DFT results

Compound, Space group, Case, Method, Result
Ba2NiAg3Si2, P3m1, at 2 GPa, HSE06, DOS within ~0.2 eV of E_F 0.314 states/eV per atom
Sr3Ga3Ge2TaO14, P321, +3% biaxial strain in the (0001) plane, HSE06, (0001) out-of-plane strain -2.207 %
Au5Ge, C2/m, on the lattice of Pt5Ge, r2SCAN, DOS within ~0.2 eV of E_F 0.320 states/eV per atom
ZrTaTi2Si4, Pmmm, -, PET-OMat-S (machine-learned potential), E_f -0.4 eV atom⁻¹